Computed values

Within transition-state theory with Eckart tunneling on ωB97M-V//ωB97X-D3(BJ), the AlH(CH2)(CH3) + H2 abstraction channel of the gas-phase H + AlH(CH3)2 reaction is found to have a log10 of the fraction of collisions leading to reaction at 100 °C (high-pressure limit) of -5.9, a log10 of the fraction of collisions leading to reaction at 200 °C (high-pressure limit) of -5.2, a log10 of the fraction of collisions leading to reaction at 300 °C (high-pressure limit) of -4.6 and a log10 of the fraction of collisions leading to reaction at 400 °C (high-pressure limit) of -4.2. wurtzite AlN co-doped with Zn (8.33% of cation sites) and Hf (8.33% of cation sites) ((0001) film, biaxial strain ε = -2%, one quasi-random cation arrangement in an Al40Zn4Hf4N48 cell) was studied in r²SCAN+rVV10, where its mean Bader net atomic charge on aluminum equals 2.50 e, its mean Bader net atomic charge on zinc equals 1.09 e, its mean Bader net atomic charge on hafnium equals 2.31 e and its mean Bader net atomic charge on nitrogen equals -2.37 e. Within transition-state theory on optB88-vdW//r²SCAN+rVV10, the reaction PH3 → PH2* + H* (opening one of the surface's Si-Si bonds) on Si(100)-(2×1) with two H per dimer, one on each dimer atom (lateral cell area 1.18 nm², under 10 Pa of gas) (remark: r2SCAN+rVV10 missed its lab check on sticking probabilities) is found to have an activation energy of the reaction from the adsorbed state, from the local Arrhenius slope at 250 °C of 1.45 eV, a log10 of the first-order rate constant for reaction of the adsorbed species, in s⁻¹, at 250 °C of -2.5, a lg(k_rev/s⁻¹), T = 250 °C of -3.2 and a log10 of the one-way (forward) rate per site in s⁻¹ at 250 °C, with no reverse reaction of -10.9. the gas-phase reaction Zr(OMe)3(OEt) → Zr(OH)(OMe)3 + C2H4 was studied in ωB97M-V//PBE0-D3(BJ) (remark: not checked against measurements), where its one-step enthalpic barrier at 298 K equals 276.4 kJ/mol, its Gibbs activation energy of the one-step reaction at 298 K and 1 bar equals 273 kJ/mol, its Gibbs activation energy of the one-step reaction at 500 K and 1 bar equals 270 kJ/mol and its Gibbs activation energy of the one-step reaction at 700 K and 1 bar equals 267 kJ/mol. cyclo[CH(O)CHCHCHCH]_ad → CHCHCHCH(CH)O_ad on the (111) surface of Mo was studied in optB88-vdW//rev-vdW-DF2 (remark: not checked against measurements), where its reaction energy relative to isolated adsorbed species, without coadsorbate interactions equals -0.02 eV. Within RPBE//rev-vdW-DF2, BF3* → BF2* + F* on Ru(0001) is found to have an apparent activation barrier, referenced to the gas-phase reactant of 1.16 eV. Within LAK on r²SCAN geometries, an O atom (bonded to 1 In and 3 Zn; 2.80 Å from the defect) at an O vacancy holding two H (charge +2; as one H on metal and a hydroxyl; the missing O was bonded to 1 In and 3 Zn; nearest metals Zn at 1.9 Å, Zn at 2.2 Å, In at 2.3 Å, Zn at 2.8 Å and Zn at 3.1 Å) in a-In-Zn-O (cation ratio In:Zn = 1:5) (remark: such values missed their lab check; a learned potential made the glass) is found to have a ¹⁷O QCC (C_Q) of 3.09 MHz. An In atom (bonded to 5 O and 1 H; to 6 O without the defect; 1.92 Å from the defect) at an O vacancy holding two H (charge 0; as two H on metals; the missing O was bonded to 2 In and 1 Zn; nearest metals In at 2.0 Å, In at 2.1 Å, Zn at 2.2 Å, Ga at 2.9 Å and Zn at 3.3 Å) in a-InGaZnO4 (cooling rate 3 K/ps) was studied in LAK on r²SCAN geometries (remark: such values missed their lab check, which had only other elements; a learned potential made the glass), where its ¹¹⁵In quadrupolar coupling constant C_Q equals 227 MHz.